Within LAK on r2SCAN geometries, a Ga atom (bonded to 4 O; 2.83 Å from the defect) at an O vacancy (charge +2; the missing O was bonded to 1 In and 2 Ga; nearest metals In at 2.5 Å, Ga at 2.6 Å, Ga at 2.8 Å, Zn at 3.3 Å and Zn at 3.3 Å) in low-density non-crystalline InGaZnO4 (mass density 4.75 g/cm³) (remark: such values missed their lab check; a learned potential made the glass) is found to have a ⁷¹Ga quadrupole coupling C_Q (eQV_zz/h) of -24.4 MHz.